- monoclinic tantalum niobium carbide (Ta3NbC5) in Cm: r²SCAN V/N 12.1 Å^3/atom
- monoclinic Bi2In4Li2Se3S in C2: GGA-PBEsol V/N 28.7 Å^3/atom